1. ZnCd5S4TeSe [Pm]: DFT-r2SCAN mean atomic volume 26.4 Å3/atom
2. Pb4MgSSe4 [I4/m]: PET-MAD-S 1.6 (machine-learned potential) ΔEf -0.82 eV atom⁻¹